crystal & system & theory & remark & Al–Hf bond density at the electrode/oxide interface [per nm²] & mean Al–Hf bond distance between electrode and oxide [angstrom] & Al–O bond density at the electrode/oxide interface [per nm²] & mean Al–O bond distance between electrode and oxide [angstrom] & Ti–Hf bond density at the electrode/oxide interface [per nm²] & mean Ti–Hf bond distance between electrode and oxide [angstrom] \\
\hline
Ti$_3$AlC-electrode MIM stack, Ti$_3$AlC(001)/a-HfO$_2$/Ti$_3$AlC(001) & interface index 1 & r²SCAN & one small model of the interface & 2.9 & 2.94 & 2.9 & 1.88 & 0.7 & 2.84 \\